optB88-vdW//r2SCAN+rVV10 gives the reaction benzaldehyde → C7H6O(CH3)* (in which the surface's Si-C bond parts, with what it took from the surface in brackets) on methyl-terminated amorphous SiO$_2$ with residual OH (2.8 Si-CH$_3$ and 1.4 OH per nm²), a model of SiOCH (simulation cell cross-section 1.45 nm²) (remark: r2SCAN+rVV10 missed its lab check on barriers; a lower, reacted state exists; one patch of a glass that a learned potential made; the slab may have a lower form) an E$_{TS}$ − E$_{IS}$, with the adsorbed state as initial state (IS) of 3.03 eV.